Calculated properties

At the TASK level, LuScBr₄Cl₂ (C2/m) shows a calculated smallest vertical gap minus fundamental gap at the TASK level of 0.00 eV.